Hacac adsorbed on Al/Co-terminated CoAl(110) (Hacac: acetylacetone (enol)) was studied in RPBE//rev-vdW-DF2 (remark: the same calculation in rev-vdW-DF2 missed its lab check), where its adsorption energy E_ads (negative = bound) equals 0.30 eV and its ΔE_form with CH4, H2O and H2 gases as the energy reference equals 6.42 eV.
the elementary step IrF6* → IrF5* + F* at the Al/Ir-terminated (110) surface of IrAl was studied in harmonic transition-state theory on optB88-vdW//rev-vdW-DF2 (remark: the same calculation in rev-vdW-DF2 missed its lab check on barriers; the surface itself rearranges; it probably has a faster way to split), where its log10(k_f/s⁻¹) at 200 °C equals 12.5, its log10(k_f/s⁻¹) at 300 °C equals 12.5, its log10(k_f/s⁻¹) at 400 °C equals 12.6, its log10 of the reverse rate constant in s⁻¹ at 300 °C, per site at unit coverages equals -6.3 and its log10 of the reaction probability per incident gas molecule at 300 °C equals 0.0.
Te on Si's site next to a vacancy of Si in diamond cubic Si [Fd-3m] (net spin 2 μB at charge 0 and 1 μB at charge -1) was studied in DFT-HSE06 (remark: the spin is unsure; such values missed their lab check), where its FWHM at 0 K of the luminescence from hole capture by a centre of charge -1 equals 0.13 eV.
Hf on Al's site in alpha-Al2O3 [R-3c] (net spin 0 μB at charge -1 and 1 μB at charge -2) was studied in r2SCAN + one-dimensional multiphonon theory with HSE06 coupling (remark: one charge would lose its carrier to a band; depends on where the coupling is taken; such values missed their lab check badly, and real capture can be far faster), where its electron capture cross section by direct multiphonon emission at 300 K for the defect in charge state -1 equals 3.9e-24 cm².